Computed values

PBE gives Ga4AlIn3N8 (space group R-3m) (remark: doubtful: the cell and its end members may not have kept one structure) an E_mix (ref. GaInN2 and GaAlN2, both R-3m) of 54.51 meV per atom.